Computed values

r2SCAN predicts that Zr2Sc2O7 (111) (C2/m) has an ionization potential (IP) of 6.32 eV. r2SCAN gives the (10-1) surface of Na2HfTe3 (C2/m) an ionization potential (IP) of 5.09 eV. r2SCAN predicts that In3RbO5 (101) (Pnma) has an ionization potential (IP) of 4.71 eV. r2SCAN predicts that the (001) surface of Al2S3 (I41/amd) has an ionization potential (IP) of 5.96 eV. r²SCAN+U gives Mn3Tl2F8 (100) (C2/m) an ionization potential (IP) of 4.87 eV. r2SCAN gives the (-111) surface of microcline (AlKSi3O8) an ionization potential (IP) of 6.03 eV. r2SCAN gives In2CdCu2Se5 (101) (C222_1) an ionization potential (IP) of 5.16 eV. r²SCAN+rVV10 predicts that the (100) surface of As4O5Cl2 (P21/c) has an ionization potential (IP) of 6.86 eV. r2SCAN gives YBiP2O8 (100) (I-4m2) an ionization potential (IP) of 7.58 eV. r2SCAN predicts that pyrochlore thulium stannate (110) (remark: 4f levels left out) has an ionization potential (IP) of 5.24 eV. r2SCAN gives Ca2SrO3 (10-12) (P-3m1) an ionization potential (IP) of 4.01 eV. r2SCAN gives the (100) surface of La3NS3 (Pnma) an ionization potential (IP) of 4.90 eV. r2SCAN gives the (110) surface of chalcopyrite LiInTe2 (I-42d) an ionization potential (IP) of 5.84 eV. r2SCAN gives baddeleyite-type niobium(V) oxynitride (11-1) (P2_1/c) an ionization potential (IP) of 6.53 eV. r²SCAN+rVV10 predicts that orthorhombic bismuth manganese trioxide (100) has an ionization potential (IP) of 4.99 eV. r2SCAN predicts that the (010) surface of Si2Se (Cmcm) has an ionization potential (IP) of 4.86 eV.